## reaction Ti(N(CH3)2)3(Cp)* → Ti(N(CH3)2)3* + (Cp)* on Si-terminated C54-TiSi2(111) precovered with 2.8 (Cp) per nm², 1.82 nm² cell
harmonic transition-state theory on optB88-vdW//rev-vdW-DF2 results
remark: the same calculation in rev-vdW-DF2 missed its lab check on clean surfaces' barriers; may be too fast, as any rise to the separated fragments isn't counted
log10 of the forward rate constant in s⁻¹ (200 °C): -16.0
log10 of the forward rate constant in s⁻¹ (300 °C): -11.3
log10 of the forward rate constant in s⁻¹ (400 °C): -8.0
log10 of the reaction probability per collision from the gas (300 °C, if the layer doesn't block it): -21.5